Simulation summary

a learned potential, in random cells that it relaxed and DFT didn't run on AsIr4Si3 (Cmc2_1), pair: As Si finished: E_ord (MLIP energies, cells relaxed with the MLIP and not DFT) = 7 meV/atom
a learned potential, in random cells that it relaxed and DFT didn't run on Cu11Pd2Zn7 (P4/mmm), pair: Cu Zn finished: E_ord (MLIP energies, cells relaxed with the MLIP and not DFT) = 27 meV/atom
a learned potential, in random cells that it relaxed and DFT didn't run on CsGe2Si2Te4Ti4 (Cmm2), pair: Ge Si finished: E_ord (MLIP energies, cells relaxed with the MLIP and not DFT) = -1 meV/atom